{"formula": "Cu5Ge2", "sg": "R-3m", "xc": "r2SCAN", "bulk modulus K [GPa]": 125}